When Cs2HfCl6 (Fm-3m) (temperature: 300) is calculated with Boltzmann equation in r2SCAN, the mean phonon Γ/ω at room temperature (r2SCAN BTE) is 9.8 %.
We ran Boltzmann equation in r2SCAN on trigonal Rb2HfF6 (P-3m1) (temperature: 300) and found that its mean phonon Γ/ω at room temperature (r2SCAN BTE) is 12.5 %.
We ran Boltzmann equation in r2SCAN on garnet-type Ca3Zn3Te2O12 (temperature: 300) and found that its mean phonon Γ/ω at room temperature (r2SCAN BTE) is 2.1 %.